{"compound": "monoclinic (P21/c) ZrO2", "system": "clamped to the polar phase's (001) plane at +2% biaxial strain, in its own lowest orientation", "method": "r²SCAN+rVV10", "effective coordination number (ECN) of Zr": 6.7, "d_mean(Zr), bond length [angstrom]": 2.140, "effective coordination number (ECN) of O": 3.4, "d_mean(O), bond length [angstrom]": 2.142}